DFT results

- amorphous InGaZnO4 of low density (5.53 g/cm³), O atom (of a hydroxyl; neighbours Ga at 1.98 Å (which has 5 O), Zn at 2.04 Å (5 O), Ga at 2.26 Å (5 O); H at 0.967 Å; 0.97 Å from the defect) at interstitial H (charge +1; as a hydroxyl; nearest metals Zn at 2.4 Å, Ga at 2.6 Å, Ga at 2.6 Å, In at 3.1 Å and Zn at 3.2 Å), 1 eV broadening, energy scale calibrated to ZnO's measured peak: LAK with a full core hole on r²SCAN geometries (remark: not checked against measurements; a learned potential made the glass) O K-edge absorption cross section at the 1st of 3 peaks 1.30 Mb, cross section at the 2nd of 3 maxima in the O K-edge NEXAFS 0.86 Mb, peak absorption cross section σ_peak at the oxygen K edge (3rd peak out of 3) 0.40 Mb